Calculated properties

Sn5Ge3 (Cm), Cm order with 75% unlike pairs | GFN1-xTB (tight binding) | cell volume per atom 29.6 A^3/atom